compound & system & method & remark & initial-state σ(ΔE_B) of Zn 1s across atoms [eV] & min. Zn 1s ΔE_B (initial state, vs. mean) [eV] & most positive initial-state Zn 1s chemical shift from the average binding energy of these zinc atoms [eV] \\
\hline
low-density a-InGaZnO₄ model with ρ = 4.75 g·cm⁻³ & 24 Zn atoms, pristine, quenched model 8 & r²SCAN & not checked against measurements; a learned potential made the glass & 0.47 & -0.88 & 0.99 \\